Formula & Space group & System & Functional & Remark & Result \\
\hline
AgIn & - & (100) film, about 13 Å thick (on the ordered crystal's own axes), with Sn for the outermost In & r2SCAN & - & work function 4.22 eV \\
tetragonal Mg1 Pd1 Si2 Sr1 & No. 119 & (100) facet, thickness t = 8.5 Å & r2SCAN+rVV10 & doubtful & electronic density of states near the Fermi level (within about 0.2 eV) 0.432 states/eV per atom \\
Sb1 Y2 & - & (001) thin film, film thickness ~8 Å & PBEsol & - & electronic density of states near the Fermi level (within about 0.2 eV) 0.860 states/eV per atom \\
cubic ordered GeTe$_{0.75}$Se$_{0.25}$ & No. 221 & - & HSE06 & doubtful: it includes the strain energy of another functional's geometry & alloy formation enthalpy from the Fm$\bar{3}$m parent compounds GeTe and GeSe 19.22 meV/atom \\
SrMg2Ag4 & I4/mmm & (100) surface, 14.3 Å film & HISS & doubtful: it includes the strain energy of another functional's geometry & surface energy 0.89 J/m² \\
Sr4Mg3Ag & - & (110) film, about 11 Å thick (on the ordered crystal's own axes), with Ca for the outermost Sr & HSE06 & - & electronic density of states near the Fermi level (within about 0.2 eV) 0.733 states/eV per atom \\
orthorhombic Mo1 Se3 Ta1 Te1 & No. 25 & neutral Te vacancy, 24-atom host supercell, chemical potentials taken from the elemental phases & HSE06 & doubtful: it includes the strain energy of another functional's geometry & defect formation enthalpy ΔH$_{f}$ 2.12 eV \\
Ruddlesden-Popper Rb$_{3}$Cd$_{2}$Cl$_{7}$ & - & (100) facet, thickness t = 7.8 Å & LDA & - & EA 3.44 eV \\